Computed values

Formula	Space group	Case	Functional	Remark	Result
rutile (TiO₂)	-	Ir incorporated on the Ti sublattice (Ir_{Ti}), spin-polarized, total moment 1 μB at charge state 0 and 0 μB at charge state -1	HISS	depends on the cell's size; such barriers missed their lab check, and real ones can be far lower	classical barrier to electron trapping by the defect in charge state 0, from configuration-coordinate curves 0.36 eV; ΔEb for e⁻ capture (Marcus), initial charge state 0 0.33 eV
tetragonal GeO₂	-	Sc incorporated on the Ge sublattice (Sc_{Ge}), spin-polarized, total moment 1 μB at charge state 0 and 0 μB at charge state -1	HSE06	such barriers missed their lab check, and real ones can be far lower	classical barrier to electron trapping by the defect in charge state 0, from configuration-coordinate curves 0.86 eV
tetragonal SrTiO3	I4/mcm	Ag on Ti's site, net spin 0 μB at charge +1 and 1 μB at charge 0	r2SCAN	the same atoms are lower as another defect; one charge is never the lowest (negative U); the carrier changes its orbital on the way; depends on the cell's size; may include a distortion of the host itself; from an extrapolated curve; such barriers missed their lab check, and real ones can be far lower	classical barrier to electron trapping by the defect in charge state +1, from configuration-coordinate curves 0.17 eV
GaN	-	Mg incorporated on the Ga sublattice neighboring a vacant Ga site (Mg_{Ga}–Va_{Ga}), spin-polarized, total moment 3 μB at charge state -1 and 2 μB at charge state -2	r2SCAN	the spin is unsure; the pair isn't bound at some charges; from an extrapolated curve; such barriers missed their lab check, and real ones can be far lower	classical barrier to electron trapping by the defect in charge state -1, from configuration-coordinate curves 0.34 eV; classical h⁺ capture barrier (CCD curve crossing, q_initial = -2) 0.67 eV
β-Ga₂O₃	-	Ca incorporated on the Ga sublattice neighboring a vacant O site (Ca_{Ga}–Va_{O}), mean bond lengths 1.91 Å to the 3 Ga neighbours of the O site and 2.00 Å to the 6 O neighbours of the Ga site, net magnetization 1 μB at charge 0 and 0 μB at charge -1, metastable configuration of charge -1	DD-r²SCAN	one charge is never the lowest (negative U); the host also self-traps holes; from an extrapolated curve; such barriers missed their lab check, and real ones can be far lower	classical h⁺ capture barrier (CCD curve crossing, q_initial = -1) 1.29 eV
AlN	-	Na incorporated on the Al sublattice (Na_{Al}), M_tot = 2 μ_B at q = 0, M_tot = 1 μ_B at q = -1, metastable state at q = -1	DD-r²SCAN	from an extrapolated curve; such barriers missed their lab check, and real ones can be far lower	classical h⁺ capture barrier (CCD curve crossing, q_initial = -1) 0.60 eV
monoclinic HfO₂	-	Sr incorporated on the Hf sublattice neighboring the Li interstitial (Sr_{Hf}–Liᵢ), M_tot = 1 μ_B at q = 0, M_tot = 0 μ_B at q = -1, metastable state at q = -1	HISS	one charge is never the lowest (negative U); the host also self-traps holes; such barriers missed their lab check, and real ones can be far lower	classical h⁺ capture barrier (CCD curve crossing, q_initial = -1) 0.00 eV; Marcus-theory energy barrier to hole capture, initial charge -1 0.01 eV
InGaZnO4	P2/m	F on O's site next to Li on Zn's site, with its cations ordered, on the O site with 3 In + 1 Zn neighbours at a mean 2.12 Å, net spin 2 μB at charge +2 and 1 μB at charge +1	HSE06	one charge would lose its carrier to a band; from an extrapolated curve; such barriers missed their lab check, and real ones can be far lower	classical barrier to electron trapping by the defect in charge state +2, from configuration-coordinate curves 0.73 eV; ΔEb for e⁻ capture (Marcus), initial charge state +2 1.02 eV; classical h⁺ capture barrier (CCD curve crossing, q_initial = +1) 0.30 eV; Marcus-theory energy barrier to hole capture, initial charge +1 0.30 eV
diamond-cubic Ge	Fd-3m	C on Ge's site next to C on Ge's site, net spin 0 μB at charge -2 and 1 μB at charge -3, in a metastable form at charge -2	HSE06	the pair isn't bound at some charges; such barriers missed their lab check, and real ones can be far lower	classical barrier to electron trapping by the defect in charge state -2, from configuration-coordinate curves 0.00 eV; ΔEb for e⁻ capture (Marcus), initial charge state -2 0.00 eV
monoclinic ZrO2	P21/c	Se on O's site, on the O site with 3 Zr neighbours at a mean 2.09 Å, net spin 0 μB at charge +2 and 1 μB at charge +1, in a metastable form at charge +2	HSE06	it has rearranged away from the named sites; one charge is never the lowest (negative U); from an extrapolated curve; such barriers missed their lab check, and real ones can be far lower	classical barrier to electron trapping by the defect in charge state +2, from configuration-coordinate curves 0.10 eV
HfZrO₄	Pc, #7	Ag incorporated on the Hf sublattice (Ag_{Hf}), spin-polarized, total moment 0 μB at charge state -1 and 1 μB at charge state -2	r2SCAN	from an extrapolated curve; such barriers missed their lab check, and real ones can be far lower	classical barrier to electron trapping by the defect in charge state -1, from configuration-coordinate curves 1.12 eV
sapphire (Al₂O₃)	-	Co incorporated on the Al sublattice (Co_{Al}), M_tot = 0 μ_B at q = 0, M_tot = 1 μ_B at q = -1, metastable state at q = -1	HSE06	a lower electronic state was found; a real capture probably passes through an excited state; from an extrapolated curve; such barriers missed their lab check, and real ones can be far lower	classical barrier to electron trapping by the defect in charge state 0, from configuration-coordinate curves 1.29 eV
cubic In₂O₃	-	Au incorporated on the In sublattice (Au_{In}), In site surrounded by 6 O atoms averaging 2.19 Å away, m_tot(q = +1) = 1 μB, m_tot(q = 0) = 0 μB, q = +1 not in its ground-state configuration	r2SCAN	one charge is never the lowest (negative U); the host also self-traps holes; such barriers missed their lab check, and real ones can be far lower	classical h⁺ capture barrier (CCD curve crossing, q_initial = 0) 0.00 eV; Marcus-theory energy barrier to hole capture, initial charge 0 0.00 eV
C	Fd-3m	Pd on C's site, net spin 0 μB at charge +2 and 1 μB at charge +1	r2SCAN	the carrier changes its orbital on the way; such barriers missed their lab check, and real ones can be far lower	classical h⁺ capture barrier (CCD curve crossing, q_initial = +1) 0.19 eV; Marcus-theory energy barrier to hole capture, initial charge +1 0.19 eV
hexagonal La₂O₃	-	Fe incorporated on the La sublattice (Fe_{La}), spin-polarized, total moment 4 μB at charge state -1 and 3 μB at charge state -2	DD-r²SCAN	it has rearranged away from the named sites; a real capture probably passes through an excited state; one vibration describes it poorly; from an extrapolated curve; such barriers missed their lab check, and real ones can be far lower	classical barrier to electron trapping by the defect in charge state -1, from configuration-coordinate curves 0.13 eV; ΔEb for e⁻ capture (Marcus), initial charge state -1 0.07 eV
cubic Y₂O₃	-	Cu incorporated on the Y sublattice (Cu_{Y}), Y site surrounded by 6 O atoms averaging 2.28 Å away, m_tot(q = 0) = 2 μB, m_tot(q = -1) = 1 μB, q = 0 not in its ground-state configuration	HISS	such barriers missed their lab check, and real ones can be far lower	classical barrier to electron trapping by the defect in charge state 0, from configuration-coordinate curves 2.10 eV; ΔEb for e⁻ capture (Marcus), initial charge state 0 2.07 eV
InP	-	Ti incorporated on the In sublattice (Ti_{In}), spin-polarized, total moment 0 μB at charge state +1 and 1 μB at charge state 0	HSE06	such barriers missed their lab check, and real ones can be far lower	classical barrier to electron trapping by the defect in charge state +1, from configuration-coordinate curves 0.45 eV; ΔEb for e⁻ capture (Marcus), initial charge state +1 0.40 eV; classical h⁺ capture barrier (CCD curve crossing, q_initial = 0) 0.20 eV; Marcus-theory energy barrier to hole capture, initial charge 0 0.19 eV
GaAs	-	S incorporated on the As sublattice neighboring a vacant Ga site (S_{As}–Va_{Ga}), spin-polarized, total moment 2 μB at charge state 0 and 1 μB at charge state -1	HISS	the spin is unsure; the carrier changes its orbital on the way; from an extrapolated curve; such barriers missed their lab check, and real ones can be far lower	classical h⁺ capture barrier (CCD curve crossing, q_initial = -1) 0.05 eV
Si	-	substitutional O (O_{Si}), spin-polarized, total moment 1 μB at charge state +1 and 0 μB at charge state 0	r2SCAN	it has rearranged away from the named sites; a lower electronic state was found; one charge would lose its carrier to a band; such barriers missed their lab check, and real ones can be far lower	classical h⁺ capture barrier (CCD curve crossing, q_initial = 0) 0.14 eV
Si2N2O	Cmc21	Ti on Si's site, net spin 2 μB at charge -2 and 1 μB at charge -3, in a metastable form at charge -2	HSE06	one charge is never the lowest (negative U); such barriers missed their lab check, and real ones can be far lower	classical barrier to electron trapping by the defect in charge state -2, from configuration-coordinate curves 0.39 eV; ΔEb for e⁻ capture (Marcus), initial charge state -2 0.50 eV; Marcus-theory energy barrier to hole capture, initial charge -3 1.58 eV
4H-SiC	P6₃mc, #186	vanadium incorporated on the Si sublattice neighboring a vacant C site, hexagonal-site C plus hexagonal-site Si, spin moment 1 μB at q = 0, 0 μB at q = -1	HSE06	the spin is unsure; a lower electronic state was found; the carrier changes its orbital on the way; such barriers missed their lab check, and real ones can be far lower	classical barrier to electron trapping by the defect in charge state 0, from configuration-coordinate curves 0.22 eV; ΔEb for e⁻ capture (Marcus), initial charge state 0 0.28 eV; Marcus-theory energy barrier to hole capture, initial charge -1 0.47 eV
zinc-blende ZnS	F4̄3m, #216	P incorporated on the S sublattice (P_{S}), spin-polarized, total moment 0 μB at charge state +3 and 1 μB at charge state +2	DD-r²SCAN	it has rearranged away from the named sites; one charge is never the lowest (negative U); one vibration describes it poorly; from an extrapolated curve; such barriers missed their lab check, and real ones can be far lower	classical barrier to electron trapping by the defect in charge state +3, from configuration-coordinate curves 0.95 eV
alpha-quartz SiO2	P3221	P on Si's site next to a vacancy of Si, net spin 1 μB at charge -2 and 0 μB at charge -3, in a metastable form at charge -2	HSE06	one charge is never the lowest (negative U); an unsure charge correction; such barriers missed their lab check, and real ones can be far lower	classical barrier to electron trapping by the defect in charge state -2, from configuration-coordinate curves 0.58 eV; ΔEb for e⁻ capture (Marcus), initial charge state -2 0.68 eV; Marcus-theory energy barrier to hole capture, initial charge -3 2.23 eV
ZrSiO₄	I4₁/amd, #141	vacant Si site (Va_{Si}), M_tot = 1 μ_B at q = -1, M_tot = 0 μ_B at q = -2, metastable state at q = -1	HISS	one charge is never the lowest (negative U); from an extrapolated curve; such barriers missed their lab check, and real ones can be far lower	classical h⁺ capture barrier (CCD curve crossing, q_initial = -2) 0.71 eV
cubic BAs	F-43m	Bi on B's site, net spin 0 μB at charge +2 and 1 μB at charge +1	DD-r²SCAN	such barriers missed their lab check, and real ones can be far lower	classical h⁺ capture barrier (CCD curve crossing, q_initial = +1) 0.73 eV; Marcus-theory energy barrier to hole capture, initial charge +1 0.70 eV
zinc-blende GaP	F-43m	vacancy of Ga, net spin 3 μB at charge 0 and 2 μB at charge -1	DD-r²SCAN	the spin is unsure; from an extrapolated curve; such barriers missed their lab check, and real ones can be far lower	classical barrier to electron trapping by the defect in charge state 0, from configuration-coordinate curves 2.47 eV; classical h⁺ capture barrier (CCD curve crossing, q_initial = -1) 0.20 eV
CaF2	Fm-3m	O on F's site, net spin 1 μB at charge 0 and 0 μB at charge -1	HISS	from an extrapolated curve; such barriers missed their lab check, and real ones can be far lower	classical h⁺ capture barrier (CCD curve crossing, q_initial = -1) 1.44 eV
hexagonal BN	-	C incorporated on the B sublattice (C_{B}), spin-polarized, total moment 1 μB at charge state 0 and 0 μB at charge state -1	DD-r²SCAN	such barriers missed their lab check, and real ones can be far lower	classical barrier to electron trapping by the defect in charge state 0, from configuration-coordinate curves 0.00 eV; ΔEb for e⁻ capture (Marcus), initial charge state 0 0.02 eV
rutile SnO₂	P4₂/mnm, #136	Ni incorporated on the Sn sublattice (Ni_{Sn}), spin-polarized, total moment 3 μB at charge state -1 and 2 μB at charge state -2	HISS	the spin is unsure; such barriers missed their lab check, and real ones can be far lower	classical barrier to electron trapping by the defect in charge state -1, from configuration-coordinate curves 0.32 eV; ΔEb for e⁻ capture (Marcus), initial charge state -1 0.31 eV; classical h⁺ capture barrier (CCD curve crossing, q_initial = -2) 0.63 eV; Marcus-theory energy barrier to hole capture, initial charge -2 0.60 eV